First-principles data

Calculations on CdZrCSe (P3m1, #156) with PBE yield a lattice constant a of 4.032 Å, a lattice constant c of 6.619 Å, a density of 5.249 g/cm³, a mean distance to the nearest neighbour of 2.233 Å and a shortest distance between two atoms of 1.959 Å.
Calculations on a Ce substitutional on La (Ce_La) in AuCu3-type LaSn3 (site fraction 1/8) with r2SCAN yield a lattice constant a of 4.789 Å, a mean distance from the doped site to its 12 nearest neighbours of 3.351 Å and a change in volume per atom of -0.800 %.